| Compound | Symmetry | System | Method | Remark | Result | experiment |
|---|---|---|---|---|---|---|
| monoclinic EuYO₄H₂ | No. 11 | - | r2SCAN+rVV10 | the magnetic order is undecided | maximum magnetic moment on an individual atom 5.95 μB; spontaneous magnetization 0.77 T; energy change from FM to the most stable non-FM ordering 0.0 meV per magnetic atom | - |
| tetragonal Co₂Mg₄GeO₈ | No. 139 | transition: Néel | r2SCAN+U fit to orders | - | Néel temperature in the mean-field approximation from a fit to the energies of magnetic configurations 299 K; Curie–Weiss temperature ΘCW from exchange parameters fitted to magnetic orderings -352 K; magnon bandwidth W from a fit to the energies of magnetic configurations 53 meV; spin-wave speed c from a spin model fitted to the energies of magnetic orderings 19.3 km/s | - |
| hexagonal GaBe₃Ta₂ | No. 194 | - | DFT (r2SCAN) | - | formation enthalpy -0.33 eV per atom | - |
| Ca2AsBr | R-3m | - | DFT (PBE) | - | calculated energy band gap 1.52 eV | - |
| NbNCl2 | P21/m | - | r2SCAN+rVV10 | - | formation enthalpy -1.35 eV per atom | - |
| monoclinic MnCrO₄H | No. 4 | - | r2SCAN+U | - | formation enthalpy -1.85 eV per atom | - |
| trigonal VMnLiCl₆ | No. 149 | - | r2SCAN+U+rVV10 | the magnetic order is undecided | maximum magnetic moment on an individual atom 4.48 μB; spontaneous magnetization 0.42 T; energy change from FM to the most stable non-FM ordering 0.0 meV per magnetic atom | - |
| monoclinic MnO₅Se | No. 15 | - | r2SCAN+U, from the elastic constants | - | compressional wave speed in the polycrystal 5.94 km/s; vt (polycrystal) 3.42 km/s; Debye temperature (TD) derived from the elastic tensor 476 K | - |
| monoclinic TiPa₂O₆ | No. 15 | - | DFT (r2SCAN) | - | net magnetic moment μ 0.22 μB/atom | - |
| rhombohedral MnS | No. 166 | - | r2SCAN+rVV10 | - | formation enthalpy -1.02 eV per atom | MnS (Fm-3m): formation enthalpy -207.1 kJ/mol (298 K, HF solution calorimetry) |
| orthorhombic Sr₂BC₃N₃ | No. 36 | - | DFT (r2SCAN) | - | net magnetic moment μ 0.00 μB/atom | - |
| OsPS | P21/c | - | DFT (r2SCAN) | - | K0 192 GPa | - |